Computed values

Crystal	Case	Theory	Remark	E(+2/+1) − E$_v$, m-HfO$_2$ [eV]	E(+1/0) − E$_v$, m-HfO$_2$ [eV]	E(0/-1) − E$_v$, m-HfO$_2$ [eV]
near-interface O interstitial in the m-HfO$_2$(001)/a-SiO$_2$ stack	inside the monoclinic HfO$_2$ layer, 0.1 Å away from interface 1, 1-fold coordinated by O at charge +2 and 2-fold by Si at charge -2	HISS	one site in one model; a metastable level in HSE06; includes a wider rearrangement of the stack; the defect moves or rebonds away from this site; not converged with the cell's size; its depth differs with its charge; the same calculation in HSE06 missed its lab check	3.19	1.88	2.47